La2Pd4Al3Si in P-4m2, No. 115, +1.6% biaxial strain in the (100) plane; PBEsol; volume per atom: 19.2 Å3/atom